A full inhibitor layer of benzoic acid (bound by PhCOOH → C7H5O2* + ½ H2) on clean TiN(100) surface (A = 1.78 nm², θ = 5.6 molecules nm⁻²) was studied in r2SCAN+rVV10 (remark: its electronic state is in doubt), where its mean length of the O-Ti bonds to the surface equals 2.05 Å, its mean Bader charge of a molecule's largest adsorbed fragment equals -0.70 e and its change in the cell's dipole moment from the uninhibited surface (positive if its positive end points outward) equals 0.16 e Å.